Calculated properties

| Formula | Symmetry | Case | Theory | Remark | Formation energy [eV] |
|---|---|---|---|---|---|
| hexagonal Ir₃Ru₃V₂ | P6̄m2 | neutral Ru-site vacancy, supercell size: 24 atoms, reference: pure elements | r²SCAN | - | 2.22 |
| cubic Rh₅Sr₈ | Pm3̄m | neutral Rh-site vacancy (site 3 of 3), 26-atom cell, Sr-rich growth conditions | PET-MAD-S 1.6 (machine-learned potential) | - | 0.17 |
| trigonal Zn₃Cd₃SSe₅ | P3m1 | neutral Se-site vacancy (site 3 of 5), supercell size: 36 atoms, reference: pure elements | HSE | doubtful: it includes the strain energy of another functional's geometry | 2.54 |
| cubic Ga₁₂PdY₄ | Im3̄m | neutral Y-site vacancy, supercell size: 34 atoms, reference: pure elements | GGA-PBEsol | doubtful | 3.47 |
| tetragonal In₄P₂AsSb | P4̄m2 | neutral As-on-P antisite, supercell size: 32 atoms, reference: pure elements | PET-OMAD-S (machine-learned potential) | - | -0.03 |
| Cs2RbK2CuSb2 | R-3m | neutral Rb vacancy, 32-atom cell, from the pure elements | DFT-LDA | doubtful: it includes the strain energy of another functional's geometry | 0.99 |
| orthorhombic Au₅Cr | Cmmm | neutral Cr-on-Au antisite (site 2 of 3), 24-atom cell, Au-rich growth conditions | r²SCAN | doubtful: the run may have ended in a false, metastable or unconverged electronic or spin state | 0.75 |
| tetragonal YbSi₃ | I4/mmm | neutral Yb-site vacancy (12-fold site), 64-atom cell, Yb-rich growth conditions | SG4 | doubtful: it includes the strain energy of another functional's geometry | 3.24 |
| cubic InCr₆Si | Pm3̄ | neutral In-site vacancy, supercell size: 32 atoms, reference: pure elements | SCAN | doubtful: it includes the strain energy of another functional's geometry | 2.52 |
| triclinic GaIn₅As₂Sb₄ | P1 | neutral Ga-on-Sb antisite (site 4 of 4), supercell size: 36 atoms, reference: pure elements | GGA-PBEsol | - | 1.10 |
| monoclinic Al₃GaInP₅ | Cm | neutral interstitial In, supercell size: 30 atoms, reference: pure elements | PET-OMat-S (machine-learned potential) | - | 3.85 |
| triclinic MoW₃S₃Te₅ | P1 | neutral interstitial H atom, supercell size: 24 atoms, reference: pure elements | r2SCAN+rVV10 | - | 0.82 |
| tetragonal Zr₂La₂O₅Te₂ | I4/mmm | neutral O-site vacancy (4-fold site), supercell size: 33 atoms, reference: pure elements | r²SCAN | - | 6.65 |
| hexagonal Ga₃Nb₃Ti₇Sb₃ | P6̄2m | neutral Ti-site vacancy (15-fold site), supercell size: 32 atoms, reference: pure elements | r²SCAN | - | 1.63 |
| Pt9ZnIn2 | P4/mmm | neutral In-on-Pt antisite (site 3 of 4), 24-atom cell, from the pure elements | HSE | doubtful: it includes the strain energy of another functional's geometry | -0.27 |
| tetragonal GaRh₅Sc₂B₂ | P4/mbm | neutral B-on-Ga antisite, supercell size: 40 atoms, reference: pure elements | SevenNet-l3i5 (machine-learned potential) | - | 2.02 |
| MgCd7Te8 | Fmm2 | neutral Te vacancy (site 3 of 4), 32-atom cell, from the pure elements | PET-OMat-S (machine-learned potential) | - | 2.49 |
| thortveitite (Sc₂Si₂O₇) | - | neutral Sc-site vacancy, supercell size: 33 atoms, reference: pure elements | SCAN | doubtful: it includes the strain energy of another functional's geometry | 15.04 |
| orthorhombic Hf₃N₂O₃ | Cmc2₁ | neutral N-site vacancy (3-fold site), supercell size: 32 atoms, reference: pure elements | vdW-DF-cx | doubtful: it includes the strain energy of another functional's geometry | 5.32 |
| monoclinic NbTaK₂O₆ | Cm | neutral O-site vacancy (site 4 of 4), supercell size: 30 atoms, reference: pure elements | GGA-PBEsol | - | 5.71 |
| tetragonal Ni₉CeSi₂ | I4₁/amd | neutral Ni-on-Si antisite, supercell size: 24 atoms, reference: pure elements | GGA-PBEsol | - | 2.43 |
| ZrPtSi2 | P21/m | neutral Si vacancy (8-fold site), 32-atom cell, from the pure elements | r2SCAN+D3(BJ)-ATM+SOC | doubtful: it includes the strain energy of another functional's geometry | 1.81 |
| rhombohedral ZrHf₃Sc₄N₈ | R3̄m | neutral Hf-site vacancy, supercell size: 32 atoms, reference: pure elements | GGA-PBEsol | - | 4.71 |
| pyrite-type CdSe2 | Pa-3 | neutral Se-on-Cd antisite, 24-atom cell, Se-rich | PET-MAD-S 1.6 (machine-learned potential) | - | 1.83 |
| Pt4Pd3Ni | C2/m | neutral Ni-on-Pd antisite (next to 2 Ni, 2 Pd and 8 Pt), 32-atom cell, from the pure elements | PET-OMat-S (machine-learned potential) | - | -0.04 |
| monoclinic Hf₈CN₇ | P2/m | neutral N-site vacancy (site 3 of 5), supercell size: 32 atoms, reference: pure elements | r2SCAN+D3(BJ)+SOC | doubtful: it includes the strain energy of another functional's geometry | 3.93 |
| Li2LaBiSe4 | P2/m | neutral La vacancy, 32-atom cell, from the pure elements | GGA-PBEsol | - | 7.90 |
| LiBa2PtO6 | Fm-3m | neutral Ba vacancy, 40-atom cell, from the pure elements | optB88-vdW | doubtful: it includes the strain energy of another functional's geometry | 9.59 |
| monoclinic WAs₂ | C2/m | neutral interstitial W, 36-atom cell, W-rich growth conditions | HSE | doubtful: it includes the strain energy of another functional's geometry | 4.11 |
| orthorhombic Mn₃Rb₂Se₄ | Ibam | neutral interstitial Rb, supercell size: 36 atoms, reference: pure elements | MACE-MPA-0 (machine-learned potential) | not the ground state | 0.54 |
| monoclinic ordered PbSe₀.₂₅Te₀.₇₅ | C2/m | neutral Te-site vacancy (site 1 of 3), supercell size: 48 atoms, reference: pure elements | GGA-PBEsol | - | 2.12 |
| zircon-type ScAsO₄ | I4₁/amd | neutral As-site vacancy, supercell size: 36 atoms, reference: pure elements | GGA-PBEsol | - | 7.83 |